Computed values

Ba2GaSe (Cmcm, No. 63), (100) facet, d_slab = 9.4 Å; DFT (PBEsol); calculated VBM–CBM gap 0.00 eV
Rb2PdSSe (Cmc2_1, No. 36); HSE06 hybrid DFT; calculated VBM–CBM gap 2.11 eV
InGaAlP3 (Cc, No. 9), (010) facet, d_slab = 17.8 Å; DFT (PBEsol); calculated VBM–CBM gap 1.14 eV
Sc2TaNbO8 (Cm, No. 8); B3LYP; calculated VBM–CBM gap 5.22 eV
Cu2ZnBr4 (I-42m, No. 121), (101) facet, d_slab = 5.0 Å; HSEsol; calculated VBM–CBM gap 3.56 eV
WTi3Mo2C6 (C2/m); HSE06 hybrid DFT; calculated VBM–CBM gap 0.00 eV
RbAgO2 (C2/c, No. 15); HISS; calculated VBM–CBM gap 3.72 eV
Ga3Al2N2P3 (Cm, No. 8); HSE06 hybrid DFT; calculated VBM–CBM gap 0.92 eV
LaAu2In2 (I4/mmm, No. 139), (100) facet, d_slab = 8.7 Å; DFT (PBEsol); calculated VBM–CBM gap 0.00 eV
PbMnBr4 (P2/m, No. 10), two-dimensional structure, N = 3 layers; HSE06+D3; calculated VBM–CBM gap 3.83 eV
Mg3Y3IrZn2 (P-62m), (10-10) surface, 18.5 Å film; mTASK; calculated VBM–CBM gap 0.00 eV
W5Mo (C2/m, No. 12), (110) facet, d_slab = 6.0 Å; DFT (PBEsol); calculated VBM–CBM gap 0.00 eV